According to GGA-PBEsol, Cd3S2Se in No. 36 (remark: without LO-TO splitting) has a highest-frequency Γ mode without LO–TO splitting of 287 cm^-1.

At the GGA-PBEsol level, NiCu3 in No. 47 (remark: without LO-TO splitting) shows a highest-frequency Γ mode without LO–TO splitting of 275 cm^-1.

At the GGA-PBEsol level, SrCaPt3Zn in No. 160 (under 15 GPa) (remark: without LO-TO splitting) shows a highest-frequency Γ mode without LO–TO splitting of 292 cm^-1.

At the r²SCAN level, ScCu4Cd in No. 216 (ε_biax = +2.4% in the (110) plane, all other strains zero) (remark: without LO-TO splitting) shows a highest-frequency Γ mode without LO–TO splitting of 275 cm^-1.

According to PET-OMAD-S (machine-learned potential), LaPd2Au in No. 123 (remark: without LO-TO splitting) has a highest-frequency Γ mode without LO–TO splitting of 134 cm^-1.

At the r²SCAN level, ordered Si0.5Sn0.5 in No. 186 (remark: without LO-TO splitting) shows a highest-frequency Γ mode without LO–TO splitting of 353 cm^-1.

According to PET-MAD-S 1.6 (machine-learned potential), RbAgF5 in No. 12 (remark: without LO-TO splitting) has a highest-frequency Γ mode without LO–TO splitting of 599 cm^-1.

At the PET-OMAD-S (machine-learned potential) level, ScLaAl2Si2 in No. 164 (remark: without LO-TO splitting) shows a highest-frequency Γ mode without LO–TO splitting of 434 cm^-1.

According to HSE, ZrNbMoIr in No. 216 (remark: without LO-TO splitting) has a highest-frequency Γ mode without LO–TO splitting of 230 cm^-1.

At the HSE level, YNiB2 in Amm2 (at 4 GPa) (remark: without LO-TO splitting) shows a highest-frequency Γ mode without LO–TO splitting of 1061 cm^-1.

At the GGA-PBEsol level, In3AlN3P in P3m1 (remark: without LO-TO splitting) shows a highest-frequency Γ mode without LO–TO splitting of 681 cm^-1.

According to GGA-PBEsol, In2Ga2BAs5 in No. 119 (+3% strain applied along the [110] axis) (remark: without LO-TO splitting) has a highest-frequency Γ mode without LO–TO splitting of 504 cm^-1.